(100)-oriented CoNi₂Si₆ surface (No. 71), thickness t = 5.7 Å
functional: PBE
WF: 4.88 eV

gallium(III) nitride (No. 36), Mg dopant on a Ga site, -1.2% biaxial strain in the (11-20) plane, 1/16 doping
functional: PBEsol
energy of substitution: 1.23 eV